compound & system & functional & remark & strain-induced change in total energy [meV per atom] \\
\hline
SnSeTe & atomically thin sheet, both in-plane lattice constants changed by +3.6% & DFT-PBEsol & doubtful & 21.35 \\